Simulation summary

r²SCAN run on anticotunnite Li2O, under biaxial strain of +2.4% in the (001) plane, other dimensions fixed finished: average nearest-neighbor distance ⟨dNN⟩ = 1.948 Å, minimum first-shell distance around Li = 1.939 Å, longest Li bond length in the first coordination shell = 2.120 Å
HSE run on TaAlO4 in I4_1md finished: theoretical energy band gap = 4.31 eV